Calculated properties

## interstitial oxygen near the interfaces of SiO₂ with the two polar faces of 4H-SiC (model 3), 0.3 Å into the 4H-SiC from interface 1, the Si face, (0001), of 4H-SiC against SiO2, bonded to 2 Si at charge 0, bonded to 2 Si at charge -2
TASK results
remark: one site in one model; shallow levels aren't counted; the defect moves or rebonds away from this site; its depth differs with its charge
favored charge state with the Fermi energy at the 4H-SiC VBM: 0.00 e
stable charge state at the CBM of 4H-SiC: -2 e